Calculated properties

compound & space group & system & experiment & theory & remark & result \\
\hline
Co₂AgS₄ & I4₁/amd, #141 & Pb substitutional on Ag (Pb(Ag)), substituted fraction x = 1/4 & - & PET-OMat-S (machine-learned potential) & - & substitutional energy -0.1 eV \\
(112̄0)-oriented SrCaZn₂Si₂ surface & P3̄m1, #164 & 6.3-Å-thick slab & - & PET-OMat-S (machine-learned potential) & - & surface energy 1.0 J m⁻² \\
TiRh₂Si & I4/mmm, #139 & - & - & DFT-r2SCAN & - & cell volume per atom 14 Å^3/atom \\
Mg₂Pt₅Sb & Pbam, #55 & neutral Sb monovacancy (V(Sb)), 32-atom supercell & - & DFT-PBEsol & - & density of states within about 0.4 eV of the Fermi energy 0.328 states/eV per atom \\
(0001)-oriented SnTe₂ surface & P3̄m1, #164 & 11.3-Å-thick slab & - & DFT-PBEsol & - & work function φ 4.9 eV \\
CaCl₂ & - & (101)-cut slab, thickness ≈ 14 Å & - & HISS & - & calculated band-gap energy 7.1 eV \\
galena (PbS) & - & Si substitutional on Pb (Si(Pb)), substituted fraction x = 1/16 & - & DFT-PBEsol & - & a-axis length 5.887 Å; average bond length at the dopant site (6 nearest neighbors) 2.846 Å; volumetric strain based on volume per atom -0.813 % \\
(110)-oriented Hf₂Zr₂NbN₅ surface & I4mm, #107 & 9.0-Å-thick slab & - & DFT-HSE06 & - & calculated band-gap energy 0.0 eV \\
(010)-oriented baddeleyite-type ScOF surface & - & 7.7-Å-thick slab & - & DFT-PBEsol & - & surface energy 2.0 J m⁻² \\
Nb₂V₂C₃ & C2/m, #12 & Cr substitutional on vanadium (Cr(V)), 10% Cr substitution & - & DFT-HSE06 & - & density of states within about 0.4 eV of the Fermi energy 0.359 states/eV per atom \\
ScHf₅C₆ & C2/m, #12 & Zr substitutional on Hf (Zr(Hf)) (site 1 of 3), substituted fraction x = 1/20 & - & DFT-HSE06 & doubtful: it includes the strain energy of another functional's geometry & substitutional energy 0.1 eV \\
(001)-oriented LaBiO₄ surface & C2/c, #15 & 4.1-Å-thick slab & - & HSE12 & - & calculated band-gap energy 3.0 eV \\
MgScPdNi & F4̄3m, #216 & neutral Ni monovacancy (V(Ni)), 32-atom supercell & - & DFT-HSE06 & - & density of states within about 0.4 eV of the Fermi energy 0.488 states/eV per atom \\
Na & Im-3m & (111) surface, 9.6 Å film & Na (Im-3m): mean surface energy 0.28 J/m² & DFT-HSE06 & doubtful: it includes the strain energy of another functional's geometry & surface energy 0.3 J m⁻² \\
La2NiCuSi4 & Amm2 & neutral Si-on-Ni antisite, 32-atom cell, from the pure elements & - & DFT-r2SCAN & - & energy of formation 1.5 eV \\
MgPtO3 & R3c & (11-20) surface, 7.7 Å film & - & DFT-r2SCAN & doubtful: the gap is so narrow that the bands may be crossed or inverted & calculated minimum direct band gap 0.206 eV \\
Au5AgZn4 & P4/mmm & (110) surface, 6.4 Å film & - & DFT-HSE06 & - & density of states within about 0.2 eV of the Fermi energy 0.250 states/eV per atom \\
Ru₃RhAl₄ & P4/mmm, #123 & Zn substitutional on Al (Zn(Al)) (next to 4 Rh and 4 Ru), substituted fraction x = 1/16 & - & DFT-PBEsol & - & density of states within about 0.4 eV of the Fermi energy 0.613 states/eV per atom \\
K₂WCl₄Br₂ & I4/m, #87 & neutral Cu interstitial (Cuᵢ), 36-site supercell, all Δμ = 0 relative to the elemental phases & - & PET-OMat-S (machine-learned potential) & - & energy of formation 1.0 eV \\
BaCo2S3 & Cmcm & N substituting for S (4-fold site), 1 in 12 & - & DFT-r2SCAN & - & density of states within about 0.4 eV of the Fermi energy 0.420 states/eV per atom; DOS spin polarization near EF -27.68 %; total spin moment ms of the cell 18.45 Bohr magnetons; maximum local spin moment 2.188 Bohr magnetons \\
MoMn₂Al & Fm3̄m, #225 & neutral Mo antisite on the Mn site (Mo(Mn)), 32-site supercell, all Δμ = 0 relative to the elemental phases & - & DFT-PBEsol & - & energy of formation 1.1 eV \\
Ta₂AgCuAl₂ & Pm, #6 & Nb substitutional on Ta (Nb(Ta)) (next to 2 Ag, 7 Al, 3 Cu and 4 Ta), substituted fraction x = 1/12 & - & DFT-PBEsol & - & substitutional energy -0.2 eV \\
In₂Al₆AsSb₇ & P3m1, #156 & P substitutional on Sb (P(Sb)) (site 6 of 7), substituted fraction x = 1/28 & - & DFT-HSE06 & - & calculated width of the largest electronic gap close to EF 0.661 eV; calculated HOMO-LUMO energy gap ΔEHL 0.661 eV \\
Ti5Pd & P4/mmm & (110) surface, 8.2 Å film & - & DFT-HSE06 & - & calculated band-gap energy 0.0 eV \\
BaAg2Zn2 & I4/mmm & - & - & DFT-r2SCAN & - & cell volume per atom 23 Å^3/atom \\
(112̄0)-oriented SrMg₅P₄ surface & P3̄m1, #164 & 8.4-Å-thick slab & - & HISS & - & ionization potential 4.9 eV \\
(110)-oriented MgZrZn₂ surface & Fm3̄m, #225 & 20.7-Å-thick slab & - & DFT-PBEsol & - & work function φ 4.4 eV \\
ScMnRuSi₂ & I4̄m2, #119 & - & - & DFT-PBEsol & - & aggregate shear-wave velocity VS 3.512 km/s; Debye temperature ΘD from the average sound velocity 474.8 K \\
CaGeO₃ & C2/c, #15 & neutral Ca interstitial (Caᵢ), 40-atom supercell & - & DFT-HSE06 & - & calculated width of the largest electronic gap close to EF 3.867 eV; calculated HOMO-LUMO energy gap ΔEHL 3.867 eV \\
hexagonal perovskite Ba₅Ta₄O₁₅ & - & Cd substitutional on Ta (Cd(Ta)) (3-fold site), substituted fraction x = 1/4 & - & DFT-PBEsol & - & substitutional energy 11.8 eV \\
Hf3ZrIr4Sn4 & Pm & - & - & MS-PBEl & doubtful: it includes the strain energy of another functional's geometry & E_f -0.6 eV atom⁻¹ \\
LuCo₃B₂ & P6/mmm, #191 & neutral H interstitial (Hᵢ), 36-site supercell, all Δμ = 0 relative to the elemental phases & - & DFT-r2SCAN & - & energy of formation 0.1 eV \\